| Formula | Functional | Work of interfacial separation [J m⁻²] | Shortest nearest-neighbour distance across the interface [Å] | Work function of Mo minus that of NbAs2 [eV] |
|---|---|---|---|---|
| film of bcc Mo(110) on monoclinic NbAs2(10-1) | r2SCAN+rVV10 | 2.98 | 2.43 | -0.380 |